Compound & Space group & Case & Theory & Remark & Result \\
\hline
hydroxylated α-Al2O3(0001) surface bearing 15.3 bridging OH per nm² & - & reaction O-InMe2* + H2O → O-InMe(OH)* + CH4 (co-reactant's ligand exchange; following O-H* + InMe3 → O-InMe2* + CH4; the grafted In is bonded to one O and one OH of the surface), 1.37 nm² surface cell & RPBE//r2SCAN+rVV10 & r2SCAN+rVV10 missed its lab check on barriers & Ea (from the adsorbed state) 0.99 eV; ETS relative to the separated reactants 0.71 eV; E(TS) − E(adsorbed products) 1.38 eV \\
the gas-phase dissociative ionization e⁻ + Sb(NCO)3 → Sb(NCO)2⁺ + NCO + 2 e⁻ & - & - & r2SCAN-D4//ωB97X-D3(BJ) & not checked against measurements & thermodynamic threshold energy at 0 K 11.25 eV \\
(0001) surface of GaN, three quarters of its topmost gallium atoms capped by NH2 and the remainder by NH3, following adsorption of 1.0 HCl per square nanometer & - & removal of one surface atom as NH3(g), surface unit cell of 1.05 nm² & HSE06//r2SCAN+rVV10 & not checked against measurements; a rebuilt layer, which a real surface needn't reach; an upper bound; the polar slab has an unscreened field & E_rem, lowest value among the sites found, any ligands sourced from the surface 0.75 eV \\
CH3CH(CH3)OH* → CH3CH(CH2)OH* + H* on Ru(0001) precovered with 0.6 cymene nm⁻² & - & 1.59 nm² cell, cymene: p-cymene & rev-vdW-DF2 & this method missed its lab check on clean surfaces' barriers; any barrier to entering the layer is left out & TS energy vs. gas-phase reactant -0.16 eV \\
monoclinic O2Zr & P2_1/c & Ge_Zr–Y_Zr, charge 0, spin 1/2, about C1 symmetry, nucleus: Ge with 6 O at 1.86 to 2.02 Å, part of the defect, 2.87 Å from the atom with the most spin & DD-PBE0 on HSE06 geometries & a lower, rearranged state exists; the isotropic part lacks core polarization & isotropic hyperfine coupling A_iso of the ⁷³Ge nucleus 4.95 MHz; ⁷³Ge dipolar hyperfine constant T (A∥ = a_iso + 2T) 0.18 MHz \\
a-GaZnO (Ga:Zn = 5:1) & - & Ga atom (bonded to 5 O; 3.94 Å from the defect) at an O vacancy with one H 3.9 Å away (charge -1; as H on metal; the missing O was bonded to 2 Ga and 2 Zn; the metals nearest to the vacant site are Ga at 1.4 Å, Ga at 1.7 Å, Ga at 2.1 Å, Ga at 3.0 Å and Ga at 3.6 Å) & LAK on r2SCAN geometries & such values missed their lab check; a learned potential made the glass; metals trap two of the electrons; the sign means little, as η is near 1 & gallium-71 quadrupolar coupling C_Q 13.8 MHz \\
polar orthorhombic (Pca21) HfO2 with La on 6.25% of the cation sites and compensating vacancies on 1.56% of the O sites & - & (001) film at 0% biaxial strain, one quasi-random Hf30La2O63 cell & r2SCAN+rVV10 & - & mass per unit volume 10.200 g/cm3; effective infrared-active mode frequency 297 cm^-1 \\
(100) surface of β-ZrF4 with one ZrF4 unit added & - & reaction ZrBr* + F* + SiBr4(g) → ZrBr2* + SiFBr3(g) at the added Zr atom (originally bonded to 6 F), surface unit cell of 1.54 nm² & r2SCAN+rVV10 & not checked against measurements & ΔE_uptake of the ligand -0.32 eV \\
hydroxylated α-cristobalite SiO2(101) (single silanols, 4.9 OH/nm²) & - & band of the O-C stretch of CH3 bonded to O (mixed with the Si-O stretch of O bonded to C and Si; 3 modes per cell) at the reacting site after the step O-H* + Si(nPr)(OMe)3 → O-Si(OMe)3* + C3H8, 1.6 nm² supercell & r2SCAN+rVV10 & such values missed their lab check in r2SCAN+rVV10; the product may have lower forms & ν̃_harm of the band's lowest-wavenumber component 1087 cm^-1; upper end of the band's harmonic frequency range 1110 cm^-1 \\
tetragonal O2Ru & P4_2/mnm & P_i migration, fast-diffusion direction, which lies in the (001) plane, PH3/H2 atmosphere at 1 bar per gas, dilute-limit model excluding compound formation & PBEsol + harmonic transition-state theory on rescaled r2SCAN geometries and vibrations & not checked against measurements; run without spin, though r2SCAN would give the crystal moments; one saddle of the network is mostly a move of host atoms, with an assumed prefactor; a lower path may have been missed; beyond the dilute limit, so only a formal value & log₁₀ of the permeability Φ (atoms m⁻¹ s⁻¹) at 400 °C 6.6; log₁₀ of the permeability Φ (atoms m⁻¹ s⁻¹) at 800 °C 12.6 \\
second intermediate (INT2) in Si-N bond cleavage by H2PO4⁻(aq) in silicon nitride represented by the cluster Si(NHSiH3)2(NH2)-NH2 & - & 3 further explicit waters, etchant at 1 mol/L, associative path; at this point: adduct & ωB97M-V/SMD//B3LYP-D4 & - & Wiberg bond order (WBO) of the silicon–nitrogen bond to the leaving group 0.39; central Si atomic charge (IAO) 1.71 e; partial charge on the leaving nitrogen from intrinsic atomic orbital analysis -0.77 e; new-bond Si–O Wiberg index 0.50 \\
a free-standing (-111) film of 6 cation layers cut from monoclinic (P21/c) ZrO2 & - & with 2 H2O taken up on each face, doped with 1 La for Zr and 1 interstitial H per 44 Å² cell, dopants in the middle layers & PBEsol on r2SCAN+rVV10 geometries & not checked against measurements; sensitive to the arrangement of H & absolute value of the change in the vacuum potential jump on dopant incorporation 0.32 eV \\
amorphous multicomponent oxide with In, Ga and Zn cations in a mole ratio of 1:1:2 & - & O atom (bonded to 2 In and 2 Zn; to 2 In and 1 Zn without the defect; 3.17 Å from the defect) at an O vacancy holding one H (charge -1; as H on metal; the missing O was bonded to 1 In, 1 Ga and 2 Zn; nearest metals In at 1.6 Å, Ga at 1.6 Å, Zn at 2.5 Å, Ga at 2.9 Å and Zn at 2.9 Å) & HSE06 on r2SCAN geometries & such values missed their lab check; a learned potential made the glass; metals trap two of the electrons, and in HSE06 such forms are almost never as stable as charge +1 & ¹⁷O quadrupolar coupling constant C_Q -3.26 MHz \\
rock-salt NZr & - & vacancy-assisted diffusion of substitutional Ag on Zr sites, path: the lowest for long-range travel & r2SCAN & not checked against measurements & activation barrier for hopping 3.33 eV \\
Mo & Im-3m & H-S pair (interstitial H and S on Mo's site), 108-site supercell, 2.95 Å apart, sharing no host neighbours, H beside 4 Mo & r2SCAN & - & displacement of S from the ideal lattice site 0.32 Å \\
Si(100)-(2×1) with every dimer capped by one OH and one H, the OH groups aligned on one side of the row & - & Co atom (in C3HCoNO4; bonded to 3 C and N, and to Si of the surface) of reacted Co(CO)3(NO) (turned into C3HCoNO4 (with H from the slab, on Si)), areal coverage of 0.85 per square nanometer & r2SCAN+rVV10 & the surface is metastable, as it has a lower form; other products may be lower & length of the shortest cobalt–carbon bond 1.72 Å; Co-C bond length (max) 1.77 Å; interatomic distance between bonded Co and N atoms 2.03 Å; Co(adsorbate)-Si(surface) bond distance 2.25 Å; height z (z = 0 at the top heavy atom of the adsorbate-free surface) 0.7 Å \\